r2SCAN run on trigonal W₂RuNi₂Si₄ (112̄0) surface (space group #156), slab thickness = 3.9 Å finished: average distance from each atom to its closest neighbor = 2.314 Å, slab thickness d between the centres of the outermost atoms = 2.247 Å, smallest interatomic separation = 2.208 Å
HSE06 run on monoclinic Rb₂MoO₂S₂ (001) surface (space group #15), slab thickness = 8.4 Å finished: average distance from each atom to its closest neighbor = 2.208 Å, slab thickness d between the centres of the outermost atoms = 7.596 Å, smallest interatomic separation = 1.726 Å
PBEsol run on tetragonal Hf₂NiAg₃ (110) surface (space group #99), slab thickness = 7.2 Å finished: average distance from each atom to its closest neighbor = 2.701 Å, slab thickness d between the centres of the outermost atoms = 4.949 Å, smallest interatomic separation = 2.525 Å
r2SCAN run on tetragonal NbV₅W₄ (110) surface (space group #123), slab thickness = 4.3 Å finished: average distance from each atom to its closest neighbor = 2.503 Å, slab thickness d between the centres of the outermost atoms = 2.119 Å, smallest interatomic separation = 2.460 Å
r2SCAN run on Cu3InSe4 (space group I-42m), (100) surface, 11.2 Å film finished: average distance from each atom to its closest neighbor = 2.385 Å, slab thickness d between the centres of the outermost atoms = 11.06 Å, smallest interatomic separation = 2.284 Å
HSE06 run on orthorhombic KLiCu₂Cl₄ (001) surface (space group #23), slab thickness = 16.0 Å finished: average distance from each atom to its closest neighbor = 2.322 Å, slab thickness d between the centres of the outermost atoms = 15.03 Å, smallest interatomic separation = 2.134 Å
r2SCAN run on tetragonal ScPtAg (001) surface (space group #129), slab thickness = 8.7 Å finished: average distance from each atom to its closest neighbor = 2.732 Å, slab thickness d between the centres of the outermost atoms = 6.933 Å, smallest interatomic separation = 2.707 Å
HSE06 run on orthorhombic TlCuZrSe₃ (110) surface (space group #63), slab thickness = 11.0 Å finished: average distance from each atom to its closest neighbor = 2.561 Å, slab thickness d between the centres of the outermost atoms = 10.27 Å, smallest interatomic separation = 2.329 Å
HSE06 run on monoclinic CsAuTeSe₂ (001) surface (space group #15), slab thickness = 14.5 Å finished: average distance from each atom to its closest neighbor = 2.687 Å, slab thickness d between the centres of the outermost atoms = 14.40 Å, smallest interatomic separation = 2.412 Å
PBEsol run on orthorhombic Fe₃Ni₂ (100) surface (space group #53), slab thickness = 6.0 Å finished: average distance from each atom to its closest neighbor = 2.357 Å, slab thickness d between the centres of the outermost atoms = 4.017 Å, smallest interatomic separation = 2.336 Å
PBEsol run on orthorhombic SnSi₃CGe₃ (010) surface (space group #38), slab thickness = 8.2 Å finished: average distance from each atom to its closest neighbor = 2.216 Å, slab thickness d between the centres of the outermost atoms = 8.527 Å, smallest interatomic separation = 1.891 Å
r2SCAN run on Ga3AlN2P2 (space group R3m), (11-20) surface, 8.8 Å film finished: average distance from each atom to its closest neighbor = 2.003 Å, slab thickness d between the centres of the outermost atoms = 8.027 Å, smallest interatomic separation = 1.801 Å
PBEsol run on LaIrZn, film with its surfaces parallel to the (112̄0) planes, roughly 11 Å in thickness, outermost Ir sites occupied by Co finished: average distance from each atom to its closest neighbor = 2.589 Å, vertical distance between the top and bottom atoms = 8.750 Å, first-neighbor distance from a substitutional site to the film's host atoms = 2.285 Å
r2SCAN run on monoclinic IrSbP (001) surface (space group #14), slab thickness = 8.6 Å finished: average distance from each atom to its closest neighbor = 2.375 Å, slab thickness d between the centres of the outermost atoms = 6.977 Å, smallest interatomic separation = 2.238 Å
PBEsol run on Fe₇Ni₂, film with its surfaces parallel to the (0001) planes, roughly 7 Å in thickness, a {111} face of the cubic parent, outermost iron substituted with cobalt finished: average distance from each atom to its closest neighbor = 2.317 Å, vertical distance between the top and bottom atoms = 6.055 Å, first-neighbor distance from a substitutional site to the film's host atoms = 2.253 Å
HSE06 run on rhombohedral Mg₂Cd₃SeTe₄ (112̄0) surface (space group #160), slab thickness = 6.8 Å finished: average distance from each atom to its closest neighbor = 2.702 Å, slab thickness d between the centres of the outermost atoms = 5.053 Å, smallest interatomic separation = 2.500 Å